DFT results

[G₀W₀@r²SCAN (with r²SCAN's spin-orbit coupling added)] MgTeO4 (P2/c): theoretical least direct gap by G0W0 with spin-orbit coupling = 4.75 eV, theoretical excess of the least direct gap over the band gap by G0W0 with spin-orbit coupling = 0.11 eV
[r²SCAN+rVV10] monoclinic RuBiTe (No. 14): theoretical band gap = 0.45 eV
[Boltzmann equation in r²SCAN] rhombohedral CrY3O6 (No. 148), temperature: 300, grain: 20: mean width of the phonons, as a share of their frequency, at 300 K by the Boltzmann equation in r2SCAN = 1.16 %, share of the lattice thermal conductivity that is tunnelling between modes at 300 K by the Boltzmann equation in r2SCAN = 3.14 %
[r²SCAN+U] monoclinic V3Ca2O8 (No. 12): bulk modulus = 132 GPa
[r²SCAN+U] rhombohedral Nb3TiO6 (No. 148), (10-11)-oriented surface: surface energy = 0.92 J/m²
[DFT (r2SCAN)] cubic Tc2MoTi (No. 225): formation energy = -0.40 eV per atom
[r²SCAN+U, with HSE06's ε∞] NaGdTi2O6 (Pmn21): static dielectric constant = 83.9
[r²SCAN+rVV10] tetragonal TiCu2Ag2S4 (No. 121): formation energy = -0.59 eV per atom
[DFT (r2SCAN)] orthorhombic Au2SiO3 (No. 63), (110)-oriented surface: surface energy = 0.51 J/m²
[r²SCAN, harmonic] tetragonal HgAg2GeSe4 (No. 121): lowest optical phonon at Γ (negative if imaginary) by r2SCAN = 16 cm⁻¹, highest phonon at Γ without the LO shift by r2SCAN = 265 cm⁻¹, lowest phonon among the waves that double the cell (negative if imaginary) by r2SCAN = -8 cm⁻¹, most imaginary phonon (negative, or 0 if there is none) by r2SCAN = -8 cm⁻¹, top of the phonon spectrum by r2SCAN = 272 cm⁻¹
[r²SCAN+rVV10] rhombohedral CeRbTe2 (No. 166): formation energy = -1.67 eV per atom
[r²SCAN+rVV10] rhombohedral Rh4Ru5 (No. 166): bulk modulus = 321 GPa
[DFT (r2SCAN)] alpha-AlLiSi2O6, (100)-oriented surface: surface energy = 1.25 J/m²
[DFT (r2SCAN)] tetragonal BeCd4Te5 (No. 82): lattice thermal conductivity in its best direction at 300 K by the Boltzmann equation in r2SCAN = 4.05 W/(m K)
[HSEsol] orthorhombic Zn3HgSe4 (No. 31) (remark: without LO-TO splitting): highest zone-center phonon frequency = 228 cm⁻¹
[hybrid DFT (HSE06)] orthorhombic SnInLiO4 (No. 74): volume = 12.7 Å³ per atom
[r²SCAN, without spin-orbit coupling, over all directions] orthorhombic Au2SrGeSe4 (No. 23): mean electron effective mass = 0.50 electron masses
[DFT (r2SCAN)] tetragonal ZnNd3O (No. 140), ISPIN = 1: volume = 23.5 Å³ per atom
[DFT (r2SCAN)] Y4PdZn (F-43m): volume = 25.8 Å³ per atom
[DFT (r2SCAN)] ScZr3N4 (Cmmm), spin-orbit: if heavy: phonon-limited resistivity at 300 K along the best direction = 14.77 μΩ cm, ratio of the highest to the lowest resistivity by direction = 1.22, phonon-limited resistivity at 77 K by Ziman's formula in r2SCAN, with any correction for spin-orbit coupling = 1.34 μΩ cm, rise of the phonon-limited resistivity with temperature at 300 K in r2SCAN, with any correction for spin-orbit coupling = 0.440 % per K, Drude lifetime of the electrons at 300 K in r2SCAN, with any correction for spin-orbit coupling = 6.0 fs, plasma energy in r2SCAN, with any correction for spin-orbit coupling = 7.03 eV
[DFT (r2SCAN)] LaAuIn2 (I4/mmm): shear modulus = 21 GPa, Young's modulus = 57 GPa
[r²SCAN+DMFT on the frontier bands at 600 K with U = 1.3 eV and J = 0.2 eV, paramagnetic] AgRuO4 (I41/a), u: 1.3, j: 0.2, bands: r2scan, kelvin: 600: paramagnet's gap by DMFT on the frontier bands = 0.0 eV, mass enhancement by DMFT on the frontier bands = 1.5, electronic heat capacity coefficient γ by DMFT on the frontier bands, per formula unit = 9.3 mJ/(mol K²), paramagnet's lasting local moment along one axis by DMFT on the frontier bands = 0.5 μB
[DFT (r2SCAN)] TiCrAs2 (P-3m1), (01-12) surface: surface energy = 1.19 J/m²
[hybrid DFT (HSE06)] stannite Cu2HgSiTe4 (I-42m): theoretical band gap = 0.85 eV